DFT results

We ran r²SCAN+rVV10 on the KAlF4 (001)/LiCl (100) interface and found that its interfacial work of separation is 0.154 J m⁻², its minimum interfacial distance is 3.16 Å and its interfacial dipole is -0.112 eV.

We ran r²SCAN+rVV10 on R-3m TlBiS2(10-14) on Pm-3m BaSnO3(110) and found that its interfacial work of separation is 0.890 J m⁻², its minimum interfacial distance is 2.17 Å and its interfacial dipole is -0.137 eV.

We ran r²SCAN+rVV10 on the SrN2O6 (110)/CuAlTe2 (110) interface and found that its interfacial work of separation is 0.329 J m⁻², its minimum interfacial distance is 1.89 Å and its interfacial dipole is -0.959 eV.

When the Pd (111)/CaAg (010) interface is calculated with r²SCAN+rVV10, the interfacial work of separation is 2.92 J m⁻², the minimum interfacial distance is 2.65 Å and the contact potential difference (CPD) is 2.65 eV.

When the Pt (110)/Mo2N (100) interface, fit 2 is calculated with r²SCAN+rVV10, the interfacial work of separation is 4.28 J m⁻², the minimum interfacial distance is 2.49 Å and the contact potential difference (CPD) is 1.39 eV.

We ran r²SCAN+rVV10 on the KPrO2 (10-14)/SrO (100) interface and found that its interfacial work of separation is 1.43 J m⁻², its minimum interfacial distance is 2.47 Å and its interfacial dipole is -0.0477 eV.

When Pbam Bi2Al4O9(100) on P-1 Nb2Se9(001) is calculated with r²SCAN+rVV10, the interfacial work of separation is 0.408 J m⁻², the minimum interfacial distance is 1.80 Å and the interfacial dipole is -1.30 eV.

We ran r²SCAN+rVV10 on the CuGaSe2 (110)/CaTiO3 (001) interface and found that its interfacial work of separation is 0.965 J m⁻², its minimum interfacial distance is 1.90 Å and its interfacial dipole is 1.31 eV.

When Pm-3m CuAu3(111) on Fm-3m Au(100), fit 4 is calculated with r²SCAN+rVV10, the interfacial work of separation is 2.41 J m⁻², the minimum interfacial distance is 2.54 Å and the contact potential difference (CPD) is -0.0154 eV.

We ran r²SCAN+rVV10 on the SiGe (110)/BaMg2P2 (0001) interface, fit 2 and found that its interfacial work of separation is 0.974 J m⁻², its minimum interfacial distance is 2.32 Å and its interfacial dipole is 1.41 eV.

We ran r²SCAN+rVV10 on the ScF3 (110)/K3As (10-10) interface and found that its interfacial work of separation is 0.758 J m⁻², its minimum interfacial distance is 2.45 Å and its interfacial dipole is 3.19 eV.

We ran r²SCAN+rVV10 on the hexagonal C (0001)/CrI3 (0001) interface (remark: this method failed a lab check: work of separation) and found that its interfacial work of separation is 0.279 J m⁻².